Computed values

Phosphorus substituting for aluminum in alpha-Al₂O₃ (charge-state-specific ground-state geometry) was studied in hybrid DFT (HSE06) (remark: the supercell may bias an open shell's anisotropy; it may have changed its form; not checked against measurements), where its CTL (0/-1) referenced to the valence band edge at -1% strain, uniaxial loading along [100] equals 6.162 eV and its CTL (0/-1) referenced to the valence band edge at +1% strain, uniaxial loading along [100] equals 5.948 eV.